Computed values

At the r2SCAN+rVV10 level, the reaction O-H* + Ir(acac)3 → O-Ir(acac)2* + Hacac (Ir(acac)3 = tris(acetylacetonato)iridium) at a full inhibitor layer of (dimethylamino)trimethylsilane (bound by SiMe3(NMe2) + H* → SiC3H9* + C2H7N; 0.7 per nm²) on SiOCH, modeled as methylated amorphous SiO2 with 2.8 Si-CH3 and 1.4 OH per nm² (1.45 nm² cell) (remark: one patch of a glass that a learned potential made; the slab may have a lower form) shows a Bader charge of the reacting H atom at the transition state of 0.67 e and a Bader charge of the reacting Ir atom at the transition state of 1.63 e. At the r2SCAN-D4//ωB97X-D3(BJ) level, the gas-phase dissociative electron attachment e⁻ + Rh(hfac)(C2H4)2 → Rh(hfac)(C2H4)⁻ + C2H4 (hfac: hexafluoroacetylacetonato) (remark: not checked against measurements) shows a thermochemical threshold energy at 0 K of -0.03 eV. At the r²SCAN level, slip by 1/2[1-10] on the (111) plane in cubic Si (Fd-3m) (in the shuffle set, under 3% compressive strain along the plane's normal, counting the work against that constant stress) shows a slip vector length of 3.850 Å. At the a collision-limit estimate on ωB97M(2)//PBE0-D3(BJ) level, the gas-phase reaction [InF]2 → 2 InF (remark: not checked against measurements) shows a log10 of an upper bound on the high-pressure rate constant in s⁻¹ (200 °C) of 1.7, a log10 of an upper bound on the high-pressure rate constant in s⁻¹ (300 °C) of 4.2 and a log10 of an upper bound on the high-pressure rate constant in s⁻¹ (400 °C) of 6.0. According to optB88-vdW//rev-vdW-DF2, an adlayer of Me-amd on Ni-terminated δ-Ni2Si(100) (axes b < a < c) (1.05 nm² cell, Me-amd: N,N'-dimethylacetamidinate) (remark: not checked against measurements; the surface itself rearranges; a forced packing, past saturation) has a mean formation energy per adsorbate (4.8 per nm², against CH4(g), NH3(g) and H2(g)) of 4.09 eV. According to LDA, orthorhombic Pca2_1 Hf0.5Zr0.5O2 with Gd and Sc on 6.25% and 6.25% of the cation sites and compensating V_O on 3.12% of the O sites (stress-free, one quasi-random Hf14Zr14Gd2Sc2O62 cell, single domain, axis 1 the long one and 3 along the polarization as counted from fluorite) (remark: not checked against measurements; the polar phase is strongly distorted) has an elastic constant C44 of 63 GPa, an elastic constant C55 of 58 GPa and an elastic constant C66 of 87 GPa. According to scalar-relativistic LDA, the chlorine–tellurium neutral-atom pair in isolation (lowest electronic state found, classical scattering by the repulsive part of the potential, by centre-of-mass energy) (remark: not checked against measurements) has a momentum-transfer cross section (at 100 eV) of 4.53 Å², a momentum-transfer cross section (at 300 eV) of 2.70 Å², a momentum-transfer cross section (at 1000 eV) of 1.37 Å² and a momentum-transfer cross section (at 3000 eV) of 0.664 Å². At the RPBE//rev-vdW-DF2 level, MoOCl2* → MoOCl* + Cl* on Mo(321) (remark: no saddle, as the path falls straight to the products; the top lies below the separated reactants or products) shows an energy of the proposed path's top above the adsorbed reactant of -0.09 eV. At the LAK on r2SCAN geometries level, a Zn atom (neighbours O at 1.90, 1.91 and 1.95 Å; H at 1.85 Å; nearest metal In at 3.04 Å; 1.85 Å from the defect) at an O vacancy holding two H (charge +2; as one H on metal and a hydroxyl; the missing O was bonded to 2 In and 2 Zn; nearest metals Zn at 1.9 Å, In at 2.0 Å, In at 2.3 Å, Zn at 3.0 Å and Zn at 3.5 Å) in In-Zn-O in the amorphous phase (In:Zn at. ratio 1:2) (remark: such values missed their lab check; a learned potential made the glass) shows a quadrupole coupling C_Q of ⁶⁷Zn of 30.5 MHz and a field-gradient asymmetry η of 0.49. At the r²SCAN level, oxygen-site nitrogen adjacent to a gallium vacancy in beta-Ga2O3 (C2/m) (in its lowest form at each charge) (remark: not checked against measurements) shows a relaxation volume (charge +3, Fermi level at the valence band top) of -1.2 Å³ and a relaxation volume (charge +3, Fermi level at the conduction band bottom) of 20.4 Å³. According to r²SCAN, Ni on Si's site in 4H-SiC (P63mc) (on the 2b site with 4 C neighbours at a mean 1.89 Å) has a unpaired electrons (charge +2) of 0.0, a unpaired electrons (charge +1) of 1, a unpaired electrons (charge 0) of 2, a unpaired electrons (charge -1) of 3, a unpaired electrons (charge -2) of 2 and a local moment on the Ni atom (charge +1, in its PAW sphere) of 0.50 μB. At the HSE06 level, diffusion of interstitial aluminum in GaN (path: the lowest for long-range travel within one plane, charge +3) (remark: not checked against measurements) shows a migration barrier of 1.31 eV, a migration volume (positive if pressure raises the barrier) of 6.7 Å³, a slope of the migration barrier with tensile biaxial strain in the (001) plane of -40 meV/%, a slope of the migration barrier with tensile strain under uniaxial stress along [100] (minimum over orientations) of -29 meV/% and a slope of the migration barrier with tensile strain under uniaxial stress along [100] (maximum over orientations) of 18 meV/%.